Computed values

amorphous SiO2 with 4.1 OH per nm², H2 adsorbed on a full inhibitor layer of (dimethylamino)dimethyl(octyl)silane (bound by SiMe2(nOct)(NMe2) + H* → SiC10H23* + C2H7N; 2.8 per nm²), 1.45 nm² cell, gas at 10 Pa by transition-state theory on HSE06-D3(BJ)//r2SCAN+rVV10 (remark: r2SCAN+rVV10 missed its lab check on layers' densities and losses; one patch of a glass that a learned potential made; the reference surface relaxed to a lower form; the slab has a lower form) → log10 of the equilibrium site occupancy (fraction of sites) by the intact molecule at 250 °C, neglecting reactions -8.9
amorphous HfO2 with 6.7 OH per nm², H2O adsorbed on a full inhibitor layer of CF3COOH (bound by CF3COOH + OH* → C2O2F3* + H2O; 4.2 per nm²), 1.19 nm² cell, gas at 10 Pa by transition-state theory on r2SCAN+rVV10 (remark: this method missed its lab check on layers' densities and losses; one patch of a glass that a learned potential made) → log10 of the equilibrium site occupancy (fraction of sites) by the intact molecule at 250 °C, neglecting reactions -0.8
bare (0001) face of ruthenium, bis(ethylcyclopentadienyl)ruthenium adsorbed on a full inhibitor layer of (3-aminopropyl)triethoxysilane (bound by APTES → SiC9H22NO3* + ½ H2; 1.3 per nm²), at a gas pressure of 10 Pa, in a 1.57 nm² simulation cell by transition-state theory on r2SCAN+rVV10 (remark: not checked against measurements; with estimated vibrations) → log10 of the equilibrium site occupancy (fraction of sites) by the intact molecule at 250 °C, neglecting reactions -5.7
Si(100)-(2×1), with one OH and one H on each dimer, and every OH on the same side of the row, tetrakis(ethylmethylamido)hafnium adsorbed, 1.18 nm² cell, gas at 10 Pa by transition-state theory on ωB97M-V//r2SCAN+rVV10 (remark: not checked against measurements; crowded by its periodic images) → log10 of the equilibrium site occupancy (fraction of sites) by the intact molecule at 250 °C, neglecting reactions -6.0
bare (110) face of molybdenum, reaction [C6H5N]H* + AlCl3 → [C6H5N]AlCl2* + HCl at a full inhibitor layer of aniline (bound by aniline → C6H6N* + ½ H2; 2.6 per nm²), lateral cell area: 1.54 nm² by r2SCAN+rVV10 (remark: not checked against measurements; from a constrained structure, not a true saddle; the products lie above the transition state) → ΔETS (vs. separated reactants) 0.20 eV
disordered RuO₂ adlayer on Ru(0001) with surface OH coverage of 3.8 per nm² (model of native RuOx on Ru), H2 adsorbed on a full inhibitor layer of acetylacetone (enol) (bound by Hacac + OH* → C5H7O2* + H2O; 2.5 per nm²), lateral cell area: 1.57 nm² by r2SCAN+rVV10 (remark: one patch of a glass that a learned potential made) → shortest distance from the molecule's H to the surface's O 2.63 Å, Bader charge of the adsorbate 0.00 e
amorphous Al2O3 with 7.2 OH per nm², reaction O-H* + MoO2(acac)2 → O-MoO2(acac)* + Hacac (MoO2(acac)2 = bis(acetylacetonato)dioxomolybdenum) at a full inhibitor layer of bis(dimethylamino)dimethylsilane (bound by SiMe2(NMe2)2 + H* → SiC4H12N* + C2H7N; 1.8 per nm²), 1.11 nm² cell by optB88-vdW//r2SCAN+rVV10 (remark: not checked against measurements; a higher saddle may lie on the way; an unconfirmed saddle; crowded by its periodic images; one patch of a glass that a learned potential made; the slab has a lower form) → Ea from the adsorbed state 0.80 eV
monoclinic ZrO₂(1̄11), hydroxylated (4.5 bridging OH per nm²), reaction O-H* + MoO2(acac)2 → O-MoO2(acac)* + Hacac (MoO2(acac)2 = bis(acetylacetonato)dioxomolybdenum), at a gas pressure of 10 Pa, in a 1.33 nm² simulation cell by transition-state theory on r2SCAN+rVV10 (remark: this method missed its lab check on sticking probabilities; with estimated vibrations) → log10 of the reverse rate constant in s⁻¹ at 250 °C -3.3, base-10 logarithm of the reactive sticking coefficient, 250 °C 0.0
bare (111) face of platinum, HfCl4 adsorbed on a full inhibitor layer of butanal (bound by butanal → C4H7O* + ½ H2; 5.4 per nm²), lateral cell area: 1.67 nm² by transition-state theory on optB88-vdW//r2SCAN+rVV10 (remark: not checked against measurements; the adsorbed precursor has a lower state, perhaps behind a barrier; the reference layer relaxed to a lower form; with estimated vibrations) → log10 of the rate coefficient for molecular desorption in s⁻¹ at 150 °C 11.8, log10 of the rate coefficient for molecular desorption in s⁻¹ at 250 °C 12.7
wurtzite CoO(0001) with 5.7 bridging OH per nm² (a model of cobalt's native oxide), tricarbonyl(cycloheptatriene)molybdenum adsorbed, 1.40 nm² cell by rev-vdW-DF2//r2SCAN+rVV10 (remark: not checked against measurements; includes a rearrangement of the surface; the adsorbed molecule has a nearly broken bond; this method nearly closes the oxide's gap) → non-dissociative adsorption energy (negative if bound) -1.07 eV
hydroxylated wurtzite ZnO(0001), with 5.6 bridging OH per nm², reaction Ru(tmm)(CO)3 → Ru(tmm)(CO)2* + CO (Ru(tmm)(CO)3 = tricarbonyl(trimethylenemethane)ruthenium) at a full inhibitor layer of (dimethylamino)trimethylsilane (bound by SiMe3(NMe2) + H* → SiC3H9* + C2H7N; 2.8 per nm²), less one molecule per cell,, 1.44 nm² cell, gas at 10 Pa by transition-state theory on optB88-vdW//r2SCAN+rVV10 (remark: not checked against measurements; from a constrained structure, not a true saddle; the polar slab has an unscreened field; with estimated vibrations) → common logarithm of the net per-site reaction rate in s⁻¹ at 150 °C, competition from other reactions ignored -10.6, common logarithm of the net per-site reaction rate in s⁻¹ at 250 °C, competition from other reactions ignored -8.8, common logarithm of the net per-site reaction rate in s⁻¹ at 350 °C, competition from other reactions ignored -7.5
bare (111) face of copper, reaction C2H2N3* + H2O → triazole + OH* at a full inhibitor layer of 1,2,4-triazole (bound by triazole → C2H2N3* + ½ H2; 5.4 per nm²), lateral cell area: 1.48 nm² by optB88-vdW//r2SCAN+rVV10 (remark: r2SCAN+rVV10 missed its lab check on layers' densities and losses) → reaction energy from the separated reactants to the separated products 0.52 eV
OH-terminated a-MoO₃ (4.1 OH/nm²) as a model for molybdenum native oxide, reaction Mo(C6H6)2 → C12H11Mo* + H* (by C-H scission, and then H2O leaves to the gas, taking the surface's OH with it), at a gas pressure of 10 Pa, in a 1.46 nm² simulation cell by transition-state theory on r2SCAN+rVV10 (remark: not checked against measurements; a structure isn't fully relaxed; one patch of a glass that a learned potential made; other bonds change too; the path was followed in a higher electronic state) → Ea,des of the gaseous product at 250 °C (Arrhenius) 0.89 eV, log₁₀ of the Arrhenius prefactor for desorption of the gaseous reaction product, in s⁻¹, at 250 °C 17.0, lg(k_des/s⁻¹) for gaseous product desorption, T = 250 °C 8.5
bare Ir(111), reaction SiC5H14N* → SiC4H12N* + CH* + H* at a full inhibitor layer of (dimethylamino)trimethylsilane (bound by SiMe3(NMe2) → SiC5H14N* + ½ H2; 1.9 per nm²), 1.59 nm² cell by transition-state theory on optB88-vdW//r2SCAN+rVV10 (remark: r2SCAN+rVV10 missed its lab check on layers' densities and losses; other bonds change too; the products may lie far above their lowest places; with estimated vibrations) → log10 of the reverse rate constant in s⁻¹ at 250 °C -0.7
amorphous Si₃N₄ (4.3 NH₂ and 4.3 NH per nm²) relative to amorphous SiO₂ (4.1 OH per nm²), initial uptake of (cyclopentadienyl)tris(dimethylamido)hafnium with no inhibitor, p_precursor = 10 Pa by transition-state theory on optB88-vdW//r2SCAN+rVV10 (no better than guessing on published processes) (remark: r2SCAN+rVV10 missed its lab check on sticking probabilities; first steps on ideal surfaces, not a film's selectivity; one patch of a glass that a learned potential made; the slab has a lower form; this approach missed its lab check on selectivity; uptake on Si3N4 may be too low) → log10 of the uptake rate ratio of Si₃N₄ to SiO₂ at 150 °C -1.1, log10 of the uptake rate ratio of Si₃N₄ to SiO₂ at 250 °C -2.4, log10 of the uptake rate ratio of Si₃N₄ to SiO₂ at 350 °C -3.3
bare (110) face of tungsten, reaction SiH2I2 → SiH2I* + I* at a full inhibitor layer of aniline (bound by aniline → C6H6N* + ½ H2; 2.7 per nm²), less one molecule per cell,, at a gas pressure of 10 Pa, in a 1.48 nm² simulation cell by transition-state theory on rev-vdW-DF2//r2SCAN+rVV10 (remark: not checked against measurements; an upper limit; its electronic state is in doubt; with estimated vibrations) → common logarithm of the net per-site reaction rate in s⁻¹ at 250 °C, competition from other reactions ignored 4.1, common logarithm of the net per-site reaction rate in s⁻¹ at 400 °C, competition from other reactions ignored 4.1, common logarithm of the net per-site reaction rate in s⁻¹ at 550 °C, competition from other reactions ignored 4.0
Si₀.₅Ge₀.₅(100)-(2×1):Cl (1 Cl per dimer atom), reaction Cl* + PH2(tBu) → PH(tBu)* + HCl (PH2(tBu) = (tert-butyl)phosphine), at a gas pressure of 10 Pa, in a 1.22 nm² simulation cell by transition-state theory on ωB97M-V//r2SCAN+rVV10 (remark: r2SCAN+rVV10 missed its lab check on sticking probabilities; a lower, reacted state exists; one random arrangement of the alloy) → common logarithm of the net per-site reaction rate in s⁻¹ at 150 °C, competition from other reactions ignored -4.4, common logarithm of the net per-site reaction rate in s⁻¹ at 250 °C, competition from other reactions ignored -3.6, common logarithm of the net per-site reaction rate in s⁻¹ at 350 °C, competition from other reactions ignored -3.0, common logarithm of the net per-site reaction rate in s⁻¹ at 450 °C, competition from other reactions ignored -2.5
bare (100) face of TiN, reaction RuCpEt(CO)2 → Ru(C5H5)Et(CO)* + CO* (RuCpEt(CO)2 = dicarbonyl(cyclopentadienyl)(ethyl)ruthenium) at a full inhibitor layer of aniline (bound by aniline → C6H6N* + ½ H2; 4.5 per nm²), less one molecule per cell,, lateral cell area: 1.78 nm² by r2SCAN+rVV10 (remark: not checked against measurements) → ΔE_rxn (separated reactants → adsorbed products) 0.79 eV
amorphous Si3N4 with 4.3 NH2 and 4.3 NH per nm², reaction N-H* + HfCp(NMe2)3 → N-Hf(NMe2)3* + CpH (HfCp(NMe2)3 = (cyclopentadienyl)tris(dimethylamido)hafnium), 1.16 nm² cell, gas at 10 Pa by transition-state theory on r2SCAN+rVV10 (remark: this method missed its lab check on sticking probabilities; a lower, reacted state exists; crowded by its periodic images; its edge-sharing tetrahedra may be unusually reactive; one patch of a glass that a learned potential made; the slab has a lower form; with estimated vibrations) → common logarithm of the net per-site reaction rate in s⁻¹ at 150 °C, competition from other reactions ignored -7.3, common logarithm of the net per-site reaction rate in s⁻¹ at 250 °C, competition from other reactions ignored -6.8, common logarithm of the net per-site reaction rate in s⁻¹ at 350 °C, competition from other reactions ignored -6.4, common logarithm of the net per-site reaction rate in s⁻¹ at 450 °C, competition from other reactions ignored -6.0
OH-terminated amorphous WO₃ (4.1 groups/nm², a model for natively oxidized W) compared to OH-terminated amorphous SiO₂ (4.1 groups/nm²), initial uptake of bis(ethylbenzene)molybdenum with no inhibitor, p_precursor = 10 Pa by transition-state theory on HSE06-D3(BJ)//r2SCAN+rVV10 (no better than guessing on published processes) (remark: r2SCAN+rVV10 missed its lab check on sticking probabilities; first steps on ideal surfaces, not a film's selectivity; one patch of a glass that a learned potential made; the limits are for a further step that takes 1 s or no time; the slab has a lower form; this approach missed its lab check on selectivity; uptake on SiO2 is rough; uptake on oxidised W is rough) → lower bound on log₁₀(r_W,ox/r_SiO₂) for oxidized W at 150 °C 4.2, lower bound on log₁₀(r_W,ox/r_SiO₂) for oxidized W at 250 °C 3.1, lower bound on log₁₀(r_W,ox/r_SiO₂) for oxidized W at 350 °C 2.4, upper limit of the base-10 logarithm of the uptake rate on oxidised tungsten relative to SiO₂ at 150 °C 8.4, upper limit of the base-10 logarithm of the uptake rate on oxidised tungsten relative to SiO₂ at 250 °C 7.7, upper limit of the base-10 logarithm of the uptake rate on oxidised tungsten relative to SiO₂ at 350 °C 8.4
bare Rh(111), reaction [C5H14NSi]* + Hf(NMe2)4 → NMe2* + [C5H14NSi]Hf(NMe2)3* (Hf(NMe2)4 = tetrakis(dimethylamido)hafnium) at a full inhibitor layer of (dimethylamino)trimethylsilane (bound by SiMe3(NMe2) → SiC5H14N* + ½ H2; 2.0 per nm²), 0.99 nm² cell, gas at 10 Pa by transition-state theory on r2SCAN+rVV10 (remark: not checked against measurements; from a constrained structure, not a true saddle; r2SCAN+rVV10's magnetism here may be an artefact; with estimated vibrations) → lg(A/s⁻¹) for the forward reaction of the adsorbed reactant, T = 250 °C 8.5, log10 of the first-order rate constant for reaction of the adsorbed species, in s⁻¹, at 250 °C -27.3
bare (001) face of TiSi₂ in the C54 structure (Strukturbericht notation), reaction C5H4N* + H2O → pyridine + OH* at a full inhibitor layer of pyridine (bound by pyridine → C5H4N* + H*; 3.8 per nm²), lateral cell area: 1.57 nm² by r2SCAN+rVV10 (remark: the slab has a lower form) → dTS(H–C) of the bond formed in the reaction 1.35 Å, dTS(O–H) of the bond cleaved in the reaction 1.22 Å, dTS(C–Si) of the bond cleaved in the reaction 2.15 Å, dTS(N–Ti) of the bond cleaved in the reaction 2.12 Å, TS imaginary frequency (lower bound) 1313 cm-1, zero-point energy correction to the transition-state energy relative to the separated reactants -0.07 eV
bare cubic TaN(100), distorted, butanethiol adsorbed, 1.54 nm² cell, gas at 10 Pa by transition-state theory on r2SCAN+rVV10 (remark: not checked against measurements; a structure isn't fully relaxed; the ideal slab's distortion is peculiar to this cell) → log10 of the equilibrium site occupancy (fraction of sites) by the intact molecule at 250 °C, neglecting reactions -1.1
bare Co(0001), reaction C4H10O3P* → C4H10O2P* + O* at a full inhibitor layer of butylphosphonic acid (bound by BuPO3H2 → PC4H10O3* + ½ H2; 5.4 per nm²), 1.47 nm² cell by RPBE//r2SCAN+rVV10 (remark: r2SCAN+rVV10 missed its lab check on layers' densities and losses; the products may lie far above their lowest places) → reaction energy before product desorption 1.92 eV
AlN(0001), with NH2 on three in four of the top Al atoms and NH3 on the rest, carrying the product of Mo(cht)(CO)3 → Mo(cht)(CO)2* + CO, reaction Mo(cht)(CO)2* + H2 → MoH(CO)2(cht·H)* (and then MoC9H10O2 leaves to the gas), 1.00 nm² cell by r2SCAN+rVV10 (remark: the polar slab has an unscreened field) → r(H–C) for the bond formed, product structure 1.16 Å, r(Mo–H) for the bond formed, product structure 1.73 Å